{"compound": "anti-K2NiF4-type Br2K4O", "system": "neutral O monovacancy, 35-site supercell, all Δμ = 0 relative to the elemental phases", "method": "DFT (PBEsol)", "formation energy [eV]": 4.42}
{"compound": "Au4S3Tl2", "space_group": "Pmmn", "method": "r2SCAN meta-GGA", "calculated widest gap near the Fermi level [eV]": 1.347, "calculated gap between filled and empty levels [eV]": 1.347, "experiment": "Au4S3Tl2 (phase not stated): band gap = 1.63 eV (direct)"}
{"compound": "CoFeMn2", "space_group": "I4/mmm", "method": "HSE06 hybrid DFT", "remark": "doubtful: it includes the strain energy of another functional's geometry", "formation energy [eV/atom]": 0.75}
{"compound": "FeTi2(110) surface", "space_group": "I4/mmm", "system": "film thickness 12.5 Å", "method": "MACE-MPA-0 (machine-learned potential)", "surface energy [J/m2]": 1.91}
{"compound": "CsPtF6", "space_group": "R-3m", "system": "(11-20) surface, 12.0 Å film", "method": "DFT (PBEsol)", "work function [eV]": 7.84}
{"compound": "Fe8Pt", "space_group": "I4/mmm", "system": "neutral Pt antisite on the Fe site (next to 12 Fe and 2 Pt), 27-atom cell, Fe-rich growth conditions", "method": "PET-OMat-S (machine-learned potential)", "formation energy [eV]": 0.30}
{"compound": "LaRh4Sn6", "space_group": "I-42m", "system": "Pb dopant on a Sn site (site 1 of 2), on 1 of 18 sublattice sites", "method": "r2SCAN+SOC", "remark": "doubtful: it includes the strain energy of another functional's geometry", "substitution energy [eV]": 0.64}
{"compound": "PuRh3", "space_group": "Pm-3m", "system": "Sn dopant on a Rh site, on 1 of 24 sublattice sites", "method": "r2SCAN-L", "density of states within about 0.4 eV of the Fermi level [states/eV per atom]": 1.181, "spin polarisation near the Fermi level [%]": 36.80, "net spin moment of the cell [μB]": 29.26, "largest spin moment on one atom [μB]": 3.983}
{"compound": "BPd3", "space_group": "Pnma", "method": "AM05", "density of states within about 0.4 eV of the Fermi level [states/eV per atom]": 0.401}
{"compound": "BiCaClO2(110) surface", "space_group": "P2_1/m", "system": "film thickness 10.2 Å", "method": "SCAN+rVV10", "electron affinity [eV]": 3.08}
{"compound": "Co2FeSi", "space_group": "Fm-3m", "system": "Pt substituting for Fe, 25% Pt", "method": "r2SCAN meta-GGA", "lattice constant a [Å]": 5.651, "mean distance from the doped site to its 8 nearest neighbours [Å]": 2.502, "change in volume per atom [%]": 2.732}
{"compound": "NbCoAl", "space_group": "Pnma", "system": "(010) surface, 7.7 Å film", "method": "DFT (PBEsol)", "surface energy [J/m2]": 2.33}
{"compound": "Pt3S8Sn", "space_group": "P-3m1", "method": "HSE06+D3", "calculated band gap [eV]": 1.73}
{"compound": "NbS5Ta", "space_group": "C2", "method": "PBEsol+DMFT", "largest lasting moment of a d shell in the paramagnet [μB]": 0.000, "largest instantaneous moment of a d shell [μB]": 1.644}
{"compound": "Au4La3Sn2", "space_group": "C2/m", "method": "r2SCAN meta-GGA", "shortest distance between two atoms [Å]": 2.757}
{"compound": "PtAg3Zn4", "space_group": "P4/mmm", "method": "optPBE-vdW", "density of states within about 0.2 eV of the Fermi level [states/eV per atom]": 0.288}